Compound & Symmetry & Case & Theory & Remark & Result \\
\hline
amorphous Ga-Zn mixed oxide with a molar Ga-to-Zn ratio of 1:1 & - & O atom (bonded to 1 Ga and 3 Zn at 1.88 to 2.14 Å), defect-free, melt-quenched sample 7 & HSE06 on r2SCAN geometries & such values missed their lab check; a learned potential made the glass; the sign means little, as η is near 1 & ¹⁷O quadrupolar coupling constant C_Q 1.73 MHz \\
Al2O3 on Si(001) & - & O vacancy with added 2 H (charge 0; 0.2 Å into the Si from the interface; nearest its centre are Si at 1.0 Å, H at 1.4 Å and O at 1.4 Å) in a stack & PBEsol on HSE06 geometries & atoms' shifts narrowly missed their lab check; one small model of the interface; includes a wider rearrangement of the stack & initial-state Si 2p binding energy shift due to the defect, for a single atom 5.2 Å from the defect centre 0.10 eV \\
aqueous cleavage of the Si-Sb bond of SiH2(OH)-SbH2 (a cluster model of antimony-doped silicon) by F⁻ with NH4⁺ & - & 3 more waters included explicitly, 1 mol dm⁻³ etchant with its components already associated, proceeds associatively & PBE0-D3(BJ)/SMD//B3LYP-D4 & this method missed its lab check; the change with temperature is unreliable; the vibrations don't confirm a saddle & log10 of the pseudo-first-order Eyring rate constant per bond in s⁻¹ at 80 °C and 1 mol/L preassociated etchant 5.2 \\
dissociation of adsorbed Hf(CH$_3$O)(CH$_3$) to adsorbed Hf(CH$_3$O) and CH$_3$ on Si-terminated HfSi(210) (lattice constants b < c < a) & - & - & r2SCAN+rVV10//rev-vdW-DF2 & this method puts whole depositions too far uphill & reaction energy at infinite separation of the adsorbed species 1.25 eV \\
wurtzite aluminum nitride & - & defect pair of aluminum-site zirconium and aluminum-site magnesium, charge -1, spin 1/2, about Cs symmetry, nucleus: Al with 4 N at 1.84 to 1.90 Å, 3.25 Å from the atom with the most spin, mean of 2 alike & PBEsol on HSE06 geometries & the isotropic part lacks core polarization & a$_{iso}$(²⁷Al) 14.4 MHz; ²⁷Al dipolar hyperfine coupling b (A$_∥$ = a$_{iso}$ + 2b) 1.25 MHz \\
transfer of a single fluorine atom from adsorbed Al(CH$_3$CH(CH$_2$)CH$_3$)F$_2$ to the aluminum-terminated NiAl(100) surface leaving adsorbed Al(CH$_3$CH(CH$_2$)CH$_3$)F & - & - & RPBE//rev-vdW-DF2 & - & forward activation barrier from the adsorbed reactant 0.29 eV; transition-state energy relative to the gas-phase reactant -1.46 eV \\
gaseous Sn(vinyl)4 & - & name: tetravinyltin & binary-encounter-Bethe (BEB) theory on Hartree-Fock orbitals with an ωB97M-V threshold & not checked against measurements & 10 eV total electron ionisation (EI) cross-section 0.294 Å²; 12 eV total electron ionisation (EI) cross-section 1.85 Å² \\
an O vacancy near the interface of amorphous SiO2 on β-Ga2O3(-201) & - & 5.1 Å into the amorphous SiO2 from interface 1, total charge 0, reaction: Si-Si + H2O → Si-OH + H-Si & RPBE + transition-state theory with a kT/h prefactor & one path at one site in one model; an end point may not be fully relaxed; not checked against measurements & log10 of the forward rate constant (s⁻¹) from the ZPE-corrected barrier at 125 °C 2.8; log10 of the forward rate constant (s⁻¹) from the ZPE-corrected barrier at 400 °C 7.1 \\
As_Si near the interface of SiO$_2$ with the polar (0001) and (000-1) faces of 4H-SiC & - & 2.5 Å into the amorphous SiO2 from interface 2, the C face, (000-1), of 4H-SiC against SiO2, at a site bonded to 1 C + 3 O & hybrid DFT (HSE06) & one site in one model; this method missed its lab check & A$_{iso}$(C$\bar{1}$3) at the site of maximum spin density, q = 0 108.0 MHz \\
atomic bromine adsorbed on the Al-terminated (110) surface of Al$_3$Ta with 17.9 preadsorbed tantalum atoms per nm² & - & slab area 1.4 × 10⁻¹⁴ cm² per cell & r2SCAN+rVV10//rev-vdW-DF2 & the same calculation in rev-vdW-DF2 missed its lab check on clean surfaces & adsorbate binding energy (negative = attractive) -5.04 eV; shift in adsorption energy vs. the clean surface (positive if weaker) -1.58 eV \\
zinc-blende GaSb & F-43m & Zn on Ga's site next to interstitial H, charge 0, C3v symmetry & PBEsol at r2SCAN's lattice & - & H–Sb bond length at the defect (64-site supercell, single k-point) 1.766 Å \\
germanium vacancy near the interface of SiO$_2$ with the (001) surface of relaxed Si$_{0.25}$Ge$_{0.75}$ & - & depth in Si$_{0.25}$Ge$_{0.75}$ = 4.7 Å relative to interface 2, first-shell neighbours 3×Ge, 1×Si & hybrid DFT (HSE06) & one site in one model; shallow levels aren't counted; includes a wider rearrangement of the stack; a broken-symmetry spin state & energetically favoured charge state with E$_F$ at the top of the Si$_{0.25}$Ge$_{0.75}$ valence band 0.00 e; charge state with the lowest formation energy for E$_F$ at the CBM of Si$_{0.25}$Ge$_{0.75}$ -2 e \\
HZO & Pc & defect pair of hafnium-site tungsten and hafnium-site lanthanum, polar orthorhombic phase, Hf and Zr in alternate (001) planes, charge +1, atom: Zr with 7 O at 2.01 to 2.30 Å, 3.5 Å from the defect & DFT (r2SCAN) & - & ground-state q$_{Bader}$(Zr) 2.68 e; defect-induced change in the Bader charge on zirconium 0.01 e \\
clean β-Ga$_2$O$_3$(010) slab & - & surface O atom (bonded to 4 Ga; 1.6 Å below the adsorbate-free surface's top heavy atom) beside reacted AlMe3 (split into C2H6Al (on Ga and O) and CH3 (on Ga)), adsorption density 0.73 nm⁻² & r2SCAN+rVV10 & the surface is metastable, as it has a lower form; other products may be lower & min. O-Ga bond distance 1.91 Å; distance from O to its farthest bonded Ga neighbor 2.22 Å \\
the aqueous conversion of [Hf(C9H6NO)(OH)3(H2O)] (distorted octahedral, singlet, ligand bound by 1 phenolic O and 1 ring N) to [Hf(C9H7NO)(OH)4(H2O)] (octahedral, singlet, ligand bound by 1 phenolic O, protonated at ring N) & - & balanced by liquid water; ligand, in any protonation state: 8-hydroxyquinolinate & PBE0-D3(BJ)/SMD//B3LYP-D4 with no outer waters & not checked against measurements & standard-state Gibbs free energy change (25 °C) 24.3 kJ mol⁻¹ \\
amorphous In-Ga-Zn-O (In:Ga:Zn = 1:1:4) & - & Zn atom (bonded to 4 O; 3.68 Å from the defect) (the lower in coupling of 2 such) at interstitial H (charge +1; as a hydroxyl; nearest metals Zn at 2.4 Å, Zn at 2.5 Å, Zn at 2.5 Å, Zn at 2.7 Å and In at 3.2 Å) & DFT (r2SCAN) & such values missed their lab check; a learned potential made the glass; the sign means little, as η is near 1 & ⁶⁷Zn quadrupolar coupling constant C_Q 14.3 MHz; EFG asymmetry parameter η 0.99 \\
diamond (carbon) & - & substitutional rhenium, overall spin moment 2 μB when the defect charge is +1, 1 μB when it is 0 & DFT (r2SCAN) & such energies were too low in their lab check & vertical optical emission energy, conduction band to defect, charge +1 before capture 3.18 eV; vertical photoionisation energy for electron release from charge state 0 3.26 eV; classical (Franck-Condon) emission energy for radiative hole capture at charge 0 1.10 eV; vertical optical ionization energy, hole to the valence band, initial charge state +1 1.18 eV \\
reaction Pt(acac)2(g) + 3/4 CH3CH2OH(g) → Pt(s) + 7/4 Hacac(g) + 3/4 CH3CHO(g) + 3/8 C2H4(g) + 1/2 CO(g) & - & Hacac: acetylacetone (enol), acac: acetylacetonate & RPBE//rev-vdW-DF2 & this method missed its lab check, putting depositions too far uphill & electronic energy of reaction -0.21 eV; Δ$_r$G at 200 °C, p$_i$ = 1 bar for every gas -1.79 eV; Δ$_r$G at 300 °C, p$_i$ = 1 bar for every gas -2.07 eV; Δ$_r$G at 400 °C, p$_i$ = 1 bar for every gas -2.35 eV \\
pristine (111) facet of Ir & - & ordered monolayer of the alcohol C10H5F17O (R-OH → RO* + ½ H2, R = 1H,1H,2H,2H-perfluorodecyl), packing density 2.62 molecules/nm², 1 per supercell & optB88-vdW on rev-vdW-DF2 geometries & not checked against measurements; noisy by about 0.05 eV & work function Φ of the uncoated substrate 5.78 eV \\
Mg3CdTe4 & P-43m & As on Mg's site, an ordered alloy & DD-RSH-CAM & - & nearest-neighbour As–Mg distance, charge state -3 2.56 Å; displacement of As from the lattice site in charge state -3 2.14 Å \\
β-Si3N4(0001) with 6.0 NH2 and 6.0 NH per nm² & - & band of the antisymmetric deformation of CH3 bonded to C (mixed with the bend of CH bonded to two C and Ru; 3 modes per cell) at the reacting site after the step N-H* + Ru(EtCp)(dmpd) → N-Ru(EtCp)* + Hdmpd (dmpd = 2,4-dimethylpentadienyl), 1.5 nm² cell & r2SCAN+rVV10 & such values missed their lab check in r2SCAN+rVV10; the product may have lower forms & minimum harmonic wavenumber among the band's modes 1473 cm⁻¹; harmonic frequency ω of the band's highest-frequency mode 1493 cm⁻¹; harmonic vibrational frequency for an electric field normal to the surface 1477 cm⁻¹; harmonic wavenumber ν̃ probed by an in-plane electric field 1487 cm⁻¹ \\
niobium & Im$\bar{3}$m & substitutional scandium & RPBE on r2SCAN geometries & not checked against measurements & dissolution energy of Sc, referenced to bulk Sc 0.61 eV \\
reaction Cu(hfac)(cod)* → Cu(hfac)* + cod* on Al/Cu-terminated θ-CuAl2(101) & - & cod: 1,5-cyclooctadiene, hfac: hexafluoroacetylacetonate & rev-vdW-DF2 & this method puts whole depositions too far uphill & reaction energy at infinite separation of the adsorbed species -0.37 eV \\
amorphous In-Ga-Zn-O (In:Ga:Zn = 4:2:3) & - & In atom (neighbours O at 2.11, 2.11, 2.19 and 2.29 Å; nearest metal Zn at 3.28 Å; 2.32 Å from the defect) with the most spin in its sphere at an O vacancy holding one H (charge 0; as H on metal; the missing O was bonded to 3 In; nearest metals In at 2.1 Å, In at 2.2 Å, In at 2.3 Å, Ga at 3.0 Å and Zn at 3.4 Å) & HSE06 on r2SCAN geometries & not checked against measurements; a learned potential made the glass; it may ionize in a larger cell; this method's Ga and In couplings were 30 to 70% too small in two measured radicals; the isotropic part lacks core polarization; this form is never the stable one in HSE06 & ¹¹⁵In hyperfine tensor average (A$_{xx}$ + A$_{yy}$ + A$_{zz}$)/3 6285 MHz; weakest principal hyperfine coupling to the indium-115 nucleus 6230 MHz; ¹¹⁵In A-tensor principal value (middle by absolute value) 6246 MHz; largest-magnitude principal value of the ¹¹⁵In hyperfine tensor 6380 MHz \\
O interstitial near the amorphous Al$_2$O$_3$/bixbyite In$_2$O$_3$(001) interface & - & 2.7 Å into the amorphous Al2O3 from interface 2, bonded to 1 Al + 1 In + 1 O at charge +2, bonded to 3 Al at charge -2 & DFT (r2SCAN) & one site in one model; one charge is only metastable; the defect moves or rebonds away from this site; not converged with the cell's size; its depth differs with its charge; the same calculation in HSE06 missed its lab check & E(0/-2) − E$_V$ in bixbyite In$_2$O$_3$ 1.91 eV; E(-1/-2) − E$_V$ in bixbyite In$_2$O$_3$ 1.98 eV \\
surface reaction N$_2$O_ads → N$_2$_ads + O_ads on Ru(0001) with 9.8 × 10¹⁴ cm⁻² of preadsorbed CO & - & slab area 1.02 × 10⁻¹⁴ cm² per cell & rev-vdW-DF2 & not checked against measurements & reaction energy at infinite separation of the adsorbed species -2.71 eV \\
gas-phase Hhfac-elimination reaction Ir(hfac)(CO)₂ + HI → IrI(CO)₂ + Hhfac & - & Hhfac: hexafluoroacetylacetone (enol), hfac: hexafluoroacetylacetonate & transition-state theory with Eckart tunneling on PW6B95-D3(BJ)//ωB97X-D3(BJ) & the same calculation in ωB97M-V missed its lab check on rates; a far lower saddle may exist & log₁₀[k$_∞$(100 °C)/(cm³ molec⁻¹ s⁻¹)] -18.6; log₁₀[k$_∞$(200 °C)/(cm³ molec⁻¹ s⁻¹)] -17.7; log₁₀[k$_∞$(300 °C)/(cm³ molec⁻¹ s⁻¹)] -17.0; log₁₀[k$_∞$(400 °C)/(cm³ molec⁻¹ s⁻¹)] -16.6 \\
amorphous In-Ga-Zn-O (In:Ga:Zn = 1:3:6) & - & O atom (of a hydroxyl; neighbours Ga at 1.87 Å (which has 5 O), Zn at 2.05 Å (4 O); H at 1.022 Å; 1.02 Å from the defect) at interstitial H (charge +1; as a hydroxyl; nearest metals Ga at 2.4 Å, Ga at 2.5 Å, Zn at 2.6 Å, Zn at 2.7 Å and Ga at 2.9 Å) & LAK on r2SCAN geometries & such values missed their lab check; a learned potential made the glass & ¹⁷O quadrupolar coupling constant C_Q 5.09 MHz; EFG asymmetry parameter η 0.49 \\
gas-phase ion-pair formation e⁻ + V(NtBu)Br3 → VBr3⁻ + NtBu⁺ (rearranged) + e⁻ & - & - & B2GP-PLYP-D3(BJ)//ωB97X-D3(BJ) & not checked against measurements; the double hybrid and the other functionals disagree & thermodynamic threshold (T = 0 K) 8.34 eV \\
Cr at the Σ5 (210)[001] symmetric tilt grain boundary in bcc Mo & - & one solute atom per 0.89 nm² & DFT (r2SCAN) & not checked against measurements; the fracture surfaces are metastable & surface binding energy of the solute relative to a substitutional site in bulk Mo, negative for binding, at the most stable site on either fracture surface -1.04 eV \\
clean m-ZrO$_2$($\bar{1}$11) & - & I atom (bonded to Hf, and to 2 Zr of the surface) of intact adsorbed HfI4, adsorption density 0.75 nm⁻² & r2SCAN+rVV10 & - & bond distance R(I–Hf) 3.01 Å; distance from I to the nearest surface Zr atom 3.24 Å; max. I-Zr bond length (adsorbate-substrate) 3.35 Å; vertical position with respect to the top non-H surface atom prior to adsorption 1.6 Å \\
amorphous Ga-Zn oxide (Ga:Zn = 5:1) & - & metal with a share of the trapped electrons at an O vacancy holding one H (charge -1; with two electrons trapped on metals) & LAK on r2SCAN geometries & such values missed their lab check; a learned potential made the glass; some sites include a lasting rearrangement of the glass & average absolute value of e²qQ/h (C_Q) for ⁷¹Ga at 52 such sites occupied by gallium 25.1 MHz; min abs(C_Q) of ⁷¹Ga for 52 sites with Ga as that atom 13.8 MHz; ⁷¹Ga nuclear quadrupole coupling constant C_Q (largest absolute value, 52 sites with Ga in that position) 40.2 MHz; 1σ dispersion of the absolute quadrupole coupling constant C_Q of gallium-71 over 52 sites occupied by gallium 6.1 MHz; mean ⁷¹Ga quadrupolar coupling strength C_Q (magnitude) over 38 sites bonded to 3 O 25.7 MHz; mean abs. C_Q(⁷¹Ga), 7 GaO_3H_1 sites 26.3 MHz \\